Computed values

| Formula | Symmetry | System | Functional | Remark | Result |
|---|---|---|---|---|---|
| MgSnSSe | P2/m | at 9 GPa | MVS | - | N(E) within ~0.2 eV of EF 0.068 states/eV per atom |
| rhombohedral GeSiC₃ | R3m, No. 160 | - | rSCAN | - | N(E) within ~0.2 eV of EF 0.117 states/eV per atom |
| orthorhombic FeNi₃Ag intermetallic | Cmcm, No. 63 | - | r2SCAN meta-GGA | - | N(E) within ~0.2 eV of EF 0.637 states/eV per atom; spin polarization near EF -54.59 %; maximum site-projected spin moment 3.183 Bohr magnetons |
| orthorhombic EuZnIn intermetallic | Imm2, No. 44 | - | DFT (PBEsol) | doubtful | N(E) within ~0.2 eV of EF 1.728 states/eV per atom |
| TiCu2Ga5 | I4/mmm | - | optB88-vdW | - | N(E) within ~0.2 eV of EF 0.330 states/eV per atom |
| SnGeSi2N4 | I-4 | - | DFT (PBEsol) | - | N(E) within ~0.2 eV of EF 0.156 states/eV per atom |
| Ge7C | P-43m | +0.8% biaxial strain in the (111) plane | GFN1-xTB (tight binding) | - | N(E) within ~0.2 eV of EF 0.094 states/eV per atom; total energy per atom referenced to zero strain 1.258 meV atom⁻¹; mean biaxial stress (tension positive) 1.176 GPa |
| trigonal VTi₂S₂Se₄ | P3m1, No. 156 | - | v2-sregTM | - | N(E) within ~0.2 eV of EF 0.247 states/eV per atom; spin polarization near EF 1.68 %; maximum site-projected spin moment 1.038 Bohr magnetons |
| tetragonal barium lead selenide (BaPbSe₃) | I4/mcm, No. 140 | - | r2SCAN meta-GGA | - | N(E) within ~0.2 eV of EF 0.080 states/eV per atom |
| tetragonal YAg₂Ga₂ intermetallic | I4/mmm, No. 139 | external pressure of 5 GPa | DFT (PBEsol) | - | N(E) within ~0.2 eV of EF 0.520 states/eV per atom |
| Cu2SnS3 | P-3m1 | on the lattice of Cd2SnS3 | DFT-LDA | - | N(E) within ~0.2 eV of EF 0.208 states/eV per atom |
| Fe6BP2 | P-62m | spins ferromagnetic | r²SCAN-L | - | N(E) within ~0.2 eV of EF 0.547 states/eV per atom; spin polarization near EF -69.59 %; maximum site-projected spin moment 2.224 Bohr magnetons |